Computed values

With GGA-PBEsol, we obtain for MnCoNi (I4mm) (remark: doubtful) a DOS near E_F (about ±0.4 eV) of 1.464 states/eV per atom.
Calculations on a sheet of lead(II) iodide (two layers, turned 180°, I over a deeper I) with HSE03 yield a theoretical bandgap of 3.0 eV.
Calculations on a sheet of niobium disulfide (two layers, turned 180°, S over a hollow) with PBE+D3(BJ) yield a workfunction of 6.1 eV.
Calculations on SnGeS2 (Cmc21) with r²SCAN (remark: doubtful: it includes the strain energy of another functional's geometry) yield a formation enthalpy of -0.3 eV per atom.
Calculations on RuRhCoNi (Pm) (1 + 1 superlattice) with GGA-PBE yield a DOS near E_F (about ±0.4 eV) of 1.264 states/eV per atom, an electron spin polarization in an energy window around E_F of -21.93 % and a maximum local spin moment of 1.774 μ_B.
Calculations on Ga2AlInN2As2 (P3m1) (2 + 2 superlattice) with GGA-PBE yield a D_calc of 5.181 g/cc, a mean nearest-neighbor separation of 2.176 Å, a cell parameter a of 3.665 Å, a c lattice constant of 25.30 Å, an average distance from Al to the nearest atom of 1.895 Å and an average distance from In to the nearest atom of 2.179 Å.
Calculations on Si6GeCSn4 (P-4m2) (1 + 1 superlattice) with SCAN yield a DOS near E_F (about ±0.4 eV) of 0.194 states/eV per atom.
Calculations on a sheet of molybdenum disulphide (two layers, turned 180°, S over S) with PBE+D3(BJ) yield a cell parameter a of 3.150 Å, a mean nearest-neighbor separation of 2.401 Å, a height difference Δz between the highest and lowest atoms of 9.767 Å and a center-to-center interlayer distance of 6.630 Å.
Calculations on BaSrZrSnO6 (Pmmm) (1 + 1 superlattice) with GGA-PBE yield a cell volume per atom of 15 Å³ per atom.
Calculations on HfCo2Si (P4/mmm) with MACE-MPA-0 (machine-learned potential) yield a formation enthalpy of -0.5 eV per atom.
With PBE+D3(BJ), we obtain for a sheet of BiSbTe3 a cell parameter a of 4.291 Å, a mean nearest-neighbor separation of 3.051 Å and a height difference Δz between the highest and lowest atoms of 7.499 Å.
Calculations on SnGeSeS (Pm) (2 + 2 superlattice) with revPBE (remark: doubtful) yield an electron band mass of 0.26 mₑ.
With LDA+U, we obtain for CsVBr3 (P63/mmc) (remark: not the ground state) a maximum local spin moment of 2.701 μ_B. As measured, it has an ordered moment of 1.8 μB (CsNiCl3 type, for V, extrapolated to 0 K, neutron diffraction).
Calculations on Ga4N2PAs (Pm) with GGA-PBEsol yield a cell volume per atom of 16 Å³ per atom.
Calculations on CoMn (P-6m2) with GGA-PBEsol yield a DOS near E_F (about ±0.4 eV) of 1.325 states/eV per atom.
With WC, we obtain for TiTaMo (Imma) a DOS near E_F (about ±0.4 eV) of 0.785 states/eV per atom.
Calculations on a sheet of MoSTe (two layers, turned 180°, Te over S) with r2SCAN+D3(BJ) yield a cell parameter a of 3.349 Å, a mean nearest-neighbor separation of 2.519 Å, a height difference Δz between the highest and lowest atoms of 10.54 Å and a center-to-center interlayer distance of 7.188 Å.
Calculations on B1 calcium selenide with SCAN yield a direction-averaged hole mass m_h (harmonic mean) of 0.433 mₑ.
With GFN1-xTB (tight binding), we obtain for MoWSSe3 (P3m1) (2 + 2 superlattice) a cell volume per atom of 19 Å³ per atom.
Calculations on LiAg2Ge (Fm-3m) with vdW-DF-C09 yield a DOS near E_F (about ±0.4 eV) of 0.235 states/eV per atom.
Calculations on ScGaInN3 (Pc) (2 + 2 superlattice) with GGA-PBEsol yield an electron band mass of 0.21 mₑ.
With vdW-DF-cx, we obtain for In2AlBN4 (P3m1) (2 + 2 superlattice) a formation enthalpy of -0.3 eV per atom.
Calculations on palladium with GGA-PBE yield a cell parameter a of 3.942 Å, a D_calc of 11.54 g/cc, a mean nearest-neighbor separation of 2.787 Å and a mean nearest-neighbour (NN) distance of palladium for a coordination number of 12 of 2.787 Å. As measured, it has a = 3.89 Å (fcc, 298 K) and a density of 12.02 g/cm³ (wrought metal).
Calculations on Al2GaP3 (P3m1) with GGA-PBEsol yield a theoretical bandgap of 1.4 eV.